Formula	Symmetry	System	Functional	Remark	Volume per atom [Å3/atom]
TaVTi4Ga2	I4/mmm, tetragonal	biaxial ε∥ = +2%, (001) plane	HSE06	doubtful	16.2